Simulation summary

compound	system	functional	remark	result
the reaction AlH(CH3)* → AlH* + CH3* on Al/Sc-terminated Al3Sc(111)	-	RPBE//rev-vdW-DF2	this method puts whole depositions too far uphill	reaction energy (each species adsorbed separately) 0.64 eV
organosilicate glass (SiCOH) with one methyl group to three Si (modelled as Si30C10O55H30)	reaction Si-CH3 + H2 → Si-H + CH4 of one molecule with one Si-CH3 bond, at one 1.83 Å bond picked for a low product, with the attacked Si bonded to 3 O and 1 C, and the leaving C to 3 H and 1 Si at angles of 110°, 111° and 112° to the bond	r2SCAN on r2SCAN+rVV10 geometries	the same calculation in r2SCAN+rVV10 missed its lab check on reaction energies; the glass is a bond-switching model	reaction energy (from the free gas and the empty glass, with the by-product removed to the gas, negative if favourable) -0.31 eV
methylated amorphous SiO2 (a model of SiOCH), with 2.8 Si-CH3 and 1.4 OH per nm²	reaction O-H* + Ru(cymene)(chd) → O-Ru(cymene)(chd·H)* (Ru(cymene)(chd) = (1,3-cyclohexadiene)(p-cymene)ruthenium), 1.45 nm² cell	rev-vdW-DF2//r2SCAN+rVV10	not checked against measurements; one patch of a glass that a learned potential made; the slab may have a lower form	reaction energy (from the separated reactants to the adsorbed products) -0.50 eV
elementary step SiH3Cl* + * → SiH3* + Cl* on CoSi2(111) with Si termination	-	r2SCAN+rVV10//rev-vdW-DF2	not checked against measurements	reaction energy (each species adsorbed separately) -1.03 eV
Al(111) with 3.6 I per nm² on its terrace	etch step *AlI + *I → AlI2(g) (the Al is an adatom, and takes I from the terrace), 1.10 nm² cell	rev-vdW-DF2//r2SCAN+rVV10	not checked against measurements; another form of the site takes a further ligand with no barrier; other bonds change too	reaction energy (to the adsorbed products, before desorption) -0.26 eV
H-transfer step H2O2(ad) + hfac(ad) → OOH(ad) + hfacH(ad) on the (111) facet of Rh	Hhfac: hexafluoroacetylacetone (enol), hfac: hexafluoroacetylacetonate	rev-vdW-DF2	not checked against measurements; a bond is so stretched that an adsorbate may be little more than its pieces	reaction energy (each species adsorbed separately) -0.19 eV
reaction NH* + O* → OH* + N* on Si-terminated NiSi2(111)	-	r2SCAN+rVV10//rev-vdW-DF2	not checked against measurements	reaction energy (each species adsorbed separately) -0.10 eV
Si(100)-(2×1):Cl with one Cl on each dimer atom	etch step (*Ge)2SiCl2 + Cl(g) → (*Ge)SiCl3 + *Ge• (Cl• breaking the Si-Ge back bond, from the Si side; once the site has reacted with 1 Cl2; Ge in place of two of the site's Si neighbours), 1.18 nm² surface cell	HSE06-D3(BJ)//r2SCAN+rVV10 with a ωB97M-V cluster correction	not checked against measurements; includes the strain of a crowded layer; the path was followed in a higher electronic state; without the halogen atom's spin-orbit coupling	reaction energy (from the separated reactants to the product) -2.75 eV